Calculated properties

compound & system & functional & remark & result \\
\hline
H-saturated 4H-SiC(0001̄) with single-bilayer steps & reaction CH3(g) + H* → CH4(g) (abstraction by a radical) at a surface Si atom at a step's edge, surface supercell of 2.62 nm² & ωB97M-V//r2SCAN+rVV10 & r2SCAN+rVV10 missed its lab check on barriers & activation barrier relative to the adsorbed state 0.34 eV; energy of the transition state above the separated reactants 0.19 eV; reverse reaction barrier relative to the adsorbed product state 1.07 eV; overall barrier height, largest energy difference between any state and a later, higher one, counting desorption 0.34 eV \\
α-cristobalite SiO₂(101) with single silanols (one OH per surface Si) at 4.9 per nm² & reaction O-SiMe3* + MoO2Cl2 → O-MoO2Cl* + SiMe3Cl (inhibitor's displacement; following O-H* + SiMe3(NMe2) → O-SiMe3* + HNMe2; the grafted Si is bonded to one O of the surface), surface supercell of 1.63 nm² & RPBE//r2SCAN+rVV10 & not checked against measurements & activation barrier relative to the adsorbed state 2.58 eV; energy of the transition state above the separated reactants 2.93 eV; reverse reaction barrier relative to the adsorbed product state 2.25 eV; overall barrier height, largest energy difference between any state and a later, higher one, counting desorption 2.93 eV \\
Si(100)-(2×1), with one OH and one H on each dimer, and every OH on the same side of the row & reaction O-H* + SiCl4 → O-SiCl3* + HCl (first ligand exchange), 1.18 nm² cell & HSE06-D3(BJ)//r2SCAN+rVV10 with a ωB97M-V cluster correction & r2SCAN+rVV10 missed its lab check on barriers & energy barrier relative to the adsorbed reactants 0.58 eV; ΔETS (vs. separated reactants) 0.16 eV; reverse barrier height measured from the adsorbed product state 1.02 eV; largest energy rise from any state to any later state along the reaction coordinate, including product desorption 0.58 eV \\
W(110) surface, no adsorbates or surface termination groups & reaction WF6 → WF5* + F* (dissociative adsorption), surface supercell of 1.13 nm² & rev-vdW-DF2//r2SCAN+rVV10 & r2SCAN+rVV10 missed its lab check on barriers; a barrierless path may exist & activation barrier relative to the adsorbed state 0.08 eV; energy of the transition state above the separated reactants -1.57 eV; barrier for the reverse reaction 1.46 eV \\
a-Ta₂O₅ slab with 4.7 surface OH per nm² & reaction O-H* + Ru(EtCp)2 → O-Ru(EtCp)* + EtCpH (Ru(EtCp)2 = bis(ethylcyclopentadienyl)ruthenium) at a full inhibitor layer of (dimethylamino)trimethylsilane (bound by SiMe3(NMe2) + H* → SiC3H9* + C2H7N; 3.9 per nm²), supercell area of 1.27 nm² & r2SCAN+rVV10 & not checked against measurements; crowded by its periodic images; from a constrained structure, not a true saddle; one patch of a glass that a learned potential made; the slab has a lower form & activation energy from the adsorbed state 6.82 eV \\
Si₀.₅Ge₀.₅(100)-2×1 capped with one F per dimer atom & etch step (*Si)2GeF2 → the surface without it + GeF2(g) (GeF2 leaving; once the site has reacted with 1 F2), starting geometry around one Ge atom: Ge-F bonds of 1.72 and 1.77 Å, Ge-Si bonds of 2.39 and 2.40 Å, in a cell of 1.22 nm² & HSE06-D3(BJ)//r2SCAN+rVV10 & r2SCAN+rVV10 missed its lab check on barriers; one random arrangement of the alloy & E_act 2.10 eV; barrier for the reverse step, starting from an intermediate 1.66 eV; maximum energy climb along the path through desorption, from any state to a later one 2.53 eV \\
fluorinated (1̄11) surface of monoclinic HfO₂ with 18.3 F atoms per nm² & ligand transfer F* + HCl → Cl* + HF, which hands Cl to a top Hf atom (originally bonded to 5 F and 3 O), cell area 1.31 nm² & r2SCAN+rVV10 & this method missed its lab check on barriers; no saddle was found; the ligand ends on another atom; the starting site has a lower form; the surface is metastable, as it has a lower form & activation barrier relative to the adsorbed state 0.86 eV \\
otherwise clean Ge(001)-2×1 & reaction SiH2Cl* → SiH2* + Cl* (decomposition of an adsorbed fragment; the group's Cl moves to a surface Ge atom that is three or more bonds from its site, and its Si atom bonds to a surface Ge atom that is two bonds from its site) at the two atoms of one dimer (Ge-SiH2Cl and Ge-Cl), 2.56 nm² cell & RPBE//r2SCAN+rVV10 & r2SCAN+rVV10 missed its lab check on barriers; a higher saddle may lie on the way; a state with two lone dangling bonds may have a lower, spin-polarized form; other bonds change too & E_act 1.45 eV; barrier for the reverse reaction 0.65 eV \\